At the r2SCAN level, L12 Co3Pt shows a volume of 12.2 Å³/atom.
At the r²SCAN+U level, LiV4O10 in Pmn21, orthorhombic shows a bulk modulus of 55 GPa.
According to r2SCAN, Mg2Rh3Si in Cmmm, orthorhombic has a net magnetic moment of 0.00 μB/atom.
According to r2SCAN, SrAg6Ge2 in P4/mmm has a formation energy of -0.17 eV/atom.
At the r²SCAN+U level, BiMn2SbO6 in Pnma, orthorhombic shows a volume of 15.0 Å³/atom.
According to r²SCAN, by a search for non-collinear orders, Mn3Fe in Pmmm has a net moment with spins free to turn of 5.58 μB per formula unit.
According to r2SCAN, the (103) surface of Ba3Gd2O7 in I4/mmm has a surface energy of 0.64 J/m2.
According to r2SCAN, YZrCo6B4 in Pmmm (remark: the magnetic order is undecided) has a largest atomic moment of 0.60 μB, a magnetisation of 0.02 T and a size of the spin polarisation at Fermi level of 15 %.
According to r2SCAN, carlfriesite (CaTe3O8) has a formation energy of -1.54 eV/atom.
According to r²SCAN+rVV10, gibbsite ATH in P21/c, monoclinic has a density of 2.51 g/cm³, an energy above competing phases of 12 meV/atom and a cohesive energy of 4.67 eV/atom. When it is measured, the density is 2.4 g/cm³ (gibbsite, average for mineral) and the cohesive energy is 716.42 kcal/mol (enthalpy of atomisation at 298.15 K).
At the r2SCAN level, potassium tetrafluoroindate in Cmcm, orthorhombic shows a net magnetic moment of 0.00 μB/atom.
At the r2SCAN level, Hf2BN in Cmcm shows a net magnetic moment of 0.00 μB/atom.
According to r²SCAN+rVV10, β-BaZn2As2 has a shear modulus of 30 GPa and a Young's modulus of 77 GPa.
At the r2SCAN level, TiNi2Rh in P4/mmm, tetragonal shows a calculated band gap of 0.00 eV.
At the G0W0 with spin-orbit coupling level, CdGaAlTe4 in I-4, tetragonal shows a calculated band gap of 2.13 eV.
At the r²SCAN+rVV10 level, a (11-20)-oriented surface of Cd5SeS4 in R3m, rhombohedral shows a surface energy of 0.55 J/m2.